Computed values

Formula & Space group & System & Theory & Remark & Result & measured \\
\hline
AlTi$_6$SiC$_4$ & P$\bar{6}$m2 & neutral C vacancy (V$_\text{C}$) (site 2 of 2), 48-atom cell & DFT (PBEsol) & - & electronic density of states near the Fermi level (within about 0.4 eV) 0.361 states/eV per atom & - \\
NiPdSi$_2$ & Pmn2$_1$ & neutral antisite Pd on the Ni sublattice (Pd$_\text{Ni}$), 32-atom cell & DFT (PBEsol) & - & mean outward displacement of first-shell atoms from the defect site 0.058 Å; maximum displacement of a host atom from its unrelaxed position 0.126 Å & - \\
Zn$_3$MgO$_4$ & Pmm2 & N substituting for O (N$_\text{O}$) (next to 2 Mg and 2 Zn), 12.5% N & DFT (PBE) & doubtful & net spin magnetization integrated over the cell 1 Bohr magnetons; largest local spin magnetic moment μ$_{spin}$ 0.570 Bohr magnetons & - \\
wurtzite gallium arsenide & P6$_3$mc & (10$\bar{1}$0)-oriented surface, 13.8 Å film & PET-OMAD-S (machine-learned potential) & - & surface energy 0.56 J/m^2 & GaAs (F-43m): surface energy 0.76 J/m² ((110) face, fracture surface energy) \\
rammelsbergite (NiAs2) & Pnnm & (010) surface, 5.8 Å film & DFT (PBE) & - & electronic density of states near the Fermi level (within about 0.2 eV) 0.822 states/eV per atom & - \\
Ti$_3$HfN$_4$ & Pm$\bar{3}$m & neutral Ti vacancy (V$_\text{Ti}$), 32-atom cell, from the pure elements & DFT (PBEsol) & - & formation enthalpy 3.46 eV & - \\
orthorhombic sodium tantalate & Pnma & (0 0 1)-oriented surface, 5.5 Å film & DFT (PBEsol) & - & mean nearest-neighbour (NN) spacing 1.964 Å; slab thickness d between the centres of the outermost atoms 4.658 Å; shortest nearest-neighbor distance 1.810 Å & - \\
wurtzite gallium phosphide & - & - & PET-MAD-S 1.6 (machine-learned potential) & - & heat of formation -0.51 eV atom⁻¹ & GaP (zincblende, F-43m): formation enthalpy -102.5 kJ/mol (300 K) \\
Ag2TaSbO6 & R-3 & - & DFT (PBE) & - & bulk modulus B$_0$ 173 GPa & - \\
BiSb$_5$Se$_2$Te$_7$ & Cm & isolated sheet, 1 layer & r²SCAN+D3(BJ) & - & heat of formation -0.12 eV atom⁻¹ & - \\
zinc-blende CdS & F-43m & (110) surface, 6.2 Å film & DFT (PBEsol) & - & mean nearest-neighbour (NN) spacing 2.474 Å; slab thickness d between the centres of the outermost atoms 4.409 Å; shortest nearest-neighbor distance 2.451 Å & - \\
Sn$_5$CdO$_6$ & Pm & isolated sheet, 2 layers & PBE+D3(BJ) & - & energy of cleavage 0.65 J/m^2 & - \\
TaLaBa$_2$O$_6$ & Pm & neutral Ta interstitial (Ta$_\text{i}$), 30-atom cell & DFT (PBEsol) & - & calculated widest DOS gap near the Fermi level E$_F$ 1.080 eV; calculated gap between the highest occupied and lowest unoccupied levels 0.123 eV & - \\
InScN$_2$ & P4/mmm & (1 1 0)-oriented surface, 11.4 Å film & DFT (PBEsol) & doubtful: the gap is so narrow that the bands may be crossed or inverted & calculated VBM–CBM gap 0.07 eV & - \\
BaCdPF & P4/nmm & neutral F vacancy, 32-atom cell & r2SCAN meta-GGA & - & mean outward displacement of first-shell atoms from the defect site 0.110 Å; maximum displacement of a host atom from its unrelaxed position 0.111 Å & - \\
stishovite (silica) & P4$_2$/mnm & (1 1 0)-oriented surface, 9.0 Å film & RPBE & - & E$_{vac}$ − E$_{VBM}$ 7.61 eV & SiO2 (amorphous): ionisation energy 9.4 eV \\
rock salt lead selenide & Fm$\bar{3}$m & (0 0 1)-oriented surface, 12.4 Å film & PET-MAD-S 1.6 (machine-learned potential) & - & surface energy 0.19 J/m^2 & - \\
SnSi$_2$Ge$_3$ & I$\bar{4}$m2 & (1 0 0)-oriented surface, 6.1 Å film, hydrogen-capped & r2SCAN meta-GGA & - & conduction band minimum below the vacuum level 3.32 eV & - \\
PdPtGe$_2$ & P2$_1$/m & - & PET-OMat-S (machine-learned potential) & - & volume 16.8 Å³ per atom & - \\
Ca2CuO2Cl2 & I4/mmm & (100) surface, 5.7 Å film & AM05 & doubtful & electronic density of states near the Fermi level (within about 0.2 eV) 0.290 states/eV per atom & - \\
BiPb$_2$SbS$_6$ & C2/m & - & DFT (PBE) & - & average distance between Pb and its 5 nearest neighbours 2.972 Å & - \\
Sc2GaN3 & P-3m1 & neutral N vacancy (next to 3 Ga and 3 Sc), under -0.5% of biaxial strain in the (0001) plane ({111} on the underlying cubic axes), 24-atom cell, from the pure elements & DFT (PBE) & doubtful: it includes the strain energy of another functional's geometry & formation enthalpy 2.91 eV & - \\
ZrHfS$_4$ & - & neutral antisite Hf on the Zr sublattice (Hf$_\text{Zr}$) in a sheet, 36-atom cell, from the pure elements & MACE-MPA-0 (machine-learned potential) & - & formation enthalpy -0.21 eV & - \\
TiNi2AuZn2 & P4mm & (110) surface, 4.2 Å film & revPBE & - & surface energy 1.55 J/m^2 & - \\